Calculated properties

crystal  space group  case  functional  mean width of the phonons, as a share of their frequency, at 300 K by the Boltzmann equation in r2SCAN [%]  share of the lattice thermal conductivity that is tunnelling between modes at 300 K by the Boltzmann equation in r2SCAN [%]
CoTiO3  R-3  temperature: 300  Boltzmann equation in r²SCAN  2.40  5.49
half-Heusler yttrium platinum bismuthide  -  temperature: 300  Boltzmann equation in r²SCAN+rVV10  0.81  0.44